Calculated properties

LAK predicts that Zn4Se3S (Pm-3m) has a D(E) averaged from about 0.2 eV below to about 0.2 eV above EF of 0.082 states/eV per atom.
r2SCAN predicts that HfMoN2 (P-6m2) has a ΔHf of -1.10 eV atom⁻¹.